Computed values

HfO2 (Pca2₁) doped with C at 6.25% of the cation sublattice, stress-free, one quasi-random Hf30C2O64 cell, single domain, axis 1 the long one and 3 along the polarization as counted from fluorite by HSE06 (remark: not checked against measurements) -> elastic constant C11 335 GPa, elastic constant C22 375 GPa, elastic constant C33 387 GPa, elastic constant C23 123 GPa, elastic constant C13 101 GPa, elastic constant C12 120 GPa
reduced-density amorphous InGaZnO4 (ρ = 4.75 g cm⁻³), O vacancy (charge +1; the missing O was bonded to 3 In and 1 Ga; nearest metals In at 2.0 Å, In at 2.3 Å, In at 2.5 Å, Ga at 2.7 Å and Zn at 3.5 Å) by HSE06 on r²SCAN geometries (remark: not checked against measurements; a learned potential made the glass; this form is never the stable one in HSE06) -> standard deviation of the whole ESR pattern from In, Ga and H hyperfine splittings 407.8 mT, standard deviation of the whole ESR pattern from In, Ga and H hyperfine splittings (without the nucleus that adds most) 56.6 mT, participation ratio of the spin (as a share of a cell of about 170 atoms) 0.038
Ni12Ca2As7 (P-6, hexagonal), r2SCAN structure by r²SCAN+SOC -> mean Fermi velocity 2.38 ×10⁵ m/s
second intermediate in the aqueous cleavage of the Si-N bond of Si(OH)3-N(CH3)2 (a cluster model of SiCN) by water (helped by H3PO4), 3 further explicit waters, etchant at 1 mol/L, associative path; at this point: adduct by B3LYP-D4/C-PCM -> Si-N distance (bond to the leaving group) 2.040 Å